compound & space group & system & functional & remark & result \\
\hline
Sc$_2$InGaS$_6$ & No. 164 & - & SevenNet-l3i5 (machine-learned potential) & - & volume 22.9 Å³ per atom \\
HgZnTe$_2$ & No. 115 & - & PBE & - & volume 32.8 Å³ per atom \\
Zn$_2$SnGeO$_6$ & No. 146 & - & rigid-ion Morse (force field) & - & volume 10.2 Å³ per atom \\
MoMnB4 & Pmmm & - & r²SCAN & - & net moment 0.00 μB per atom \\
Re$_2$S$_2$SeTe & No. 156 & - & PBE+D3(BJ) & - & volume 18.8 Å³ per atom \\
AuGaBr$_4$ & - & 2D sheet, on the lattice of AgGaBr4 & PBEsol & - & ionization potential 5.54 eV \\
RuPdCo$_2$Ge$_4$ & No. 6 & - & RPBE & - & density of states within about 0.2 eV of the Fermi level 0.387 states/eV per atom; spin polarisation near the Fermi level -13.19 %; largest spin moment on one atom 0.663 μB \\
Co$_3$NiSi$_4$ & No. 4 & +1.5% biaxial strain in the (100) plane & GFN1-xTB (tight binding) & - & energy relative to the unstrained cell 4.026 meV/atom; mean in-plane stress, positive in tension 3.177 GPa \\
vanadium(III) oxyfluoride & No. 14 & - & PBEsol & doubtful: it includes the strain energy of another functional's geometry & energy relative to the R-3 structure -34.62 meV/atom \\
Fe$_2$CoZn & No. 123 & - & revTPSS & - & net moment 1.69 μB per atom \\
Cu$_2$PbO$_2$ & No. 15 & -2.25% biaxial strain in the (001) plane & PET-OMat-S (machine-learned potential) & - & energy relative to the unstrained cell 3.545 meV/atom; mean in-plane stress, positive in tension -1.527 GPa \\
AlBN$_2$ & No. 156 & +2.25% shear strain between [1-100] and [11-20] & RPBE & - & lowest optical phonon at the zone centre (negative if imaginary) 305.5 cm⁻¹ \\
Ba$_2$HfPbO$_6$ & No. 87 & - & optB88-vdW & - & volume 15.6 Å³ per atom \\
LaYAl$_2$O$_6$ & No. 155 & - & LAK & - & calculated band gap 5.30 eV \\
HfTaN$_2$ & No. 187 & +1% uniaxial strain along [0001] & PBEsol & - & volume 10.9 Å³ per atom \\
alpha-germanium monosulfide & - & +2% uniaxial strain along [001], other dimensions held & rev-vdW-DF2 & doubtful & mean electron mass 0.28 electron masses \\